[PBEsol+DMFT] VCr2 in Fd-3m: largest persistent d-electron local moment in the paramagnet = 0.289 μ_B, highest instantaneous on-site magnetic moment of the d electrons = 1.951 μ_B, m*/m_band = 1.296
[PBEsol] BaCaH2O2At2 in Cm: longitudinal wave velocity of the polycrystalline aggregate = 2.455 km/s, v_t (polycrystal) = 1.068 km/s, Debye temperature (elastic) = 123.5 K
[MACE-MPA-0 (machine-learned potential)] TaAu3 in Pmmn (remark: without LO-TO splitting): maximum zone-center phonon frequency (no LO-TO splitting) = 143 1/cm
[PBEsol] Li2MgI4 in Cmmm: lowest Γ-point phonon frequency excluding acoustic modes (imaginary reported as negative) = 52.05 1/cm, relative permittivity ε_r (electronic contribution, averaged over directions) = 4.307, direction-averaged n(0) = 2.075
[OFR2] BaMgAl3 in I-4m2: N(E) within ~0.2 eV of E_F = 0.358 states/eV per atom
[HSE06] IrPt2Al2 in C2/m: average volume per atom = 15.0 Å³/atom
[PET-OMAD-S (machine-learned potential)] Ti3MoIr2 in Cmmm: lowest Γ-point phonon frequency excluding acoustic modes (imaginary reported as negative) = 106.8 1/cm
[r2SCAN] CsCuS in Cmcm, +2.4% uniaxial strain along [010]: lowest Γ-point phonon frequency excluding acoustic modes (imaginary reported as negative) = 34.67 1/cm, relative permittivity ε_r (electronic contribution, averaged over directions) = 3.889, direction-averaged n(0) = 1.972
[r2SCAN] Ga2AlPSb2 in P3m1, +2% biaxial strain in the (10-10) plane, other dimensions held: N(E) within ~0.2 eV of E_F = 0.030 states/eV per atom, strain energy = 9.405 meV/atom, mean in-plane stress σ_∥ (positive = tensile) = 2.751 GPa
[PBEsol] Mg2In3GaO8 in R-3m, -3.6% biaxial strain in the (11-20) plane (remark: without LO-TO splitting): maximum zone-center phonon frequency (no LO-TO splitting) = 648 1/cm
[PBEsol] AgAuAlGaSe4 in I-4: highest Γ-point phonon frequency of the simulation cell = 337.1 1/cm
[AM05] Ti2NbAu in Fm-3m: formation enthalpy = -0.25 eV atom⁻¹